* monoclinic C₁₀H₁₀N₂NiS₈ in No. 14: r2SCAN+rVV10 shifted to the HSE06 gap refractive index in the long-wavelength limit 3.41, clamped-ion dielectric permittivity ε(∞) 11.7, n(589 nm) 2.09, Δn (long-wavelength limit) 1.797, Δn(589 nm) 0.569, direct optical absorption onset E_onset at 1 μm⁻¹ 0.62 eV